PtPd5Cu6 in Cmmm was studied in hybrid DFT (HSE06), where its calculated energy gap equals 0.00 eV. Within HSE12s, a (10-10)-oriented YSc2Al6 surface in P6/mmm (6.7 Å thick film) is found to have an E_vac − EF of 4.44 eV. Substitutional P on the N site (P_{N}) in Zr6In2N in Fm-3m (substitution level 1/4) was studied in DFT-PBEsol, where its DOS within ~0.4 eV of EF equals 0.967 states/eV per atom. Within DFT (LDA), Sc8Sn2Se3S3 in C2/m (remark: doubtful: it includes the strain energy of another functional's geometry) is found to have an excess enthalpy over a mechanical mixture of Cmmm Sc4SnSe3 and Cmmm Sc4SnS3 of 17.36 meV per atom. A 2D sheet of In3Ga3S2Te4 in Cm (3L) was studied in MS-PBEl, where its conduction band minimum below the vacuum level equals 3.92 eV. Substitutional Cl on the Se site (Cl_{Se}) (site 4 of 6) in HfZr3Se6Te2 in Cm (substitution level 1/24) was studied in r2SCAN+D3(BJ), where its energy of substitution equals -0.42 eV. Ni2V2O7 (nickel(II) pyrovanadate) in C2/c was studied in DFT (r2SCAN) (remark: not the ground state), where its average distance from Ni to its 4 nearest neighbors equals 1.971 Å. Within rev-vdW-DF2, Be3SeS2 in C2/m (remark: doubtful) is found to have an electron effective mass m* of 0.53 mₑ. Within hybrid DFT (HSE06), a (110) slab of Ti4FeNi (≈8 Å thick, Fe → Cr substitution at the outermost Fe sites) is found to have a calculated energy gap of 0.00 eV. Within DFT-PBEsol, substitutional Sb on the Pb site (Sb_{Pb}) in PbCd3SSe3 in Pmm2 (substitution level 1/4) is found to have a net spin magnetic moment per cell of 1 μB and a largest atomic spin magnetic moment of 0.284 μB. A neutral vacancy on the Cu sublattice (V_{Cu}) (site 2 of 2) in SrNiCu2 in R3m (32-site supercell, all Δμ = 0 relative to the elemental phases) was studied in hybrid DFT (HSE06) (remark: doubtful: it includes the strain energy of another functional's geometry), where its E_f equals 0.68 eV. A neutral vacancy on the O sublattice (v_{O}) (site 3 of 3) in Zn2V3MnO8 in C2/m (28-site supercell) was studied in hybrid DFT (HSE06), where its DOS within ~0.4 eV of EF equals 0.004 states/eV per atom, its net spin magnetic moment per cell equals 4 μB and its largest atomic spin magnetic moment equals 3.578 μB. Substitutional Al on the Co site (Al_{Co}) in Co-åkermanite (Ca2CoSi2O7) (substitution level 1/4) was studied in DFT (r2SCAN), where its lattice parameter a equals 7.804 Å, its cell length c equals 5.003 Å, its average distance from the dopant site to its 4 nearest neighbors equals 1.756 Å and its ΔV_atom/V_atom equals -0.281 %. A neutral O interstitial defect (O_{i}) in YCuF6 in R-3 (32-site supercell) was studied in DFT (r2SCAN) (remark: doubtful), where its net spin magnetic moment per cell equals 8 μB. Within DFT (r2SCAN), substitutional As on the Sn site (As_{Sn}) (site 2 of 4) in Sn4Ge3Si3 in Imm2 (dopant: As, 12.5%) is found to have a lattice parameter a of 4.207 Å, a cell parameter along the b axis of 4.199 Å, a cell length c of 29.62 Å, an average distance from the dopant site to its 4 nearest neighbors of 2.532 Å and a ΔV_atom/V_atom of -1.194 %. Within DFT (LDA), a (110)-oriented WRh surface in P4/mmm (9.7 Å thick film) is found to have an E_vac − EF of 4.89 eV. Within SOGGA, LaCoSnN in P4/nmm is found to have a magnetization M of 0.10 μB/atom. Substitutional Se on the O site (Se_{O}) (5-fold site) in LaO2 in C2/m (substitution level 1/36) was studied in DD-PBE0, where its calculated maximum gap around the Fermi energy equals 5.025 eV and its calculated HOMO-LUMO gap equals 5.025 eV. a (0001)-oriented Ag8Cu surface in P-31m (13.9 Å thick film) was studied in BEEF-vdW (remark: doubtful: it includes the strain energy of another functional's geometry), where its surface energy per unit area equals 0.77 J m⁻². BaSrCaRuO6 in F-43m was studied in r2SCAN+D3(BJ) (remark: not the ground state; doubtful: the cell and its end members may not have kept one structure), where its excess enthalpy over a mechanical mixture of Fm-3m Ba2CaRuO6 and Fm-3m Sr2CaRuO6 equals 3.586 meV per atom. Within rev-vdW-DF2, a sheet of Bi2Sb2S3Se3 in Pmc21 (2 layers) (remark: doubtful) is found to have an IP of 5.59 eV. A (11-20) slab of CuCrS2 (copper chromium disulfide) in R3m (5.2 Å thick film) was studied in AM05 (remark: doubtful: it includes the strain energy of another functional's geometry), where its surface energy per unit area equals 0.77 J m⁻². zinc metasilicate ilmenite was studied in SevenNet-0 (machine-learned potential), where its formation energy per atom equals -2.16 eV per atom. As measured, ZnSiO3 (phase not stated) has a formation enthalpy of -306.95 kcal/mol (298 K). Within v2-sregTM, a (101)-oriented CaSc4Ga5 surface in P4/mmm (9.9 Å thick film) is found to have an E_vac − EF of 3.57 eV.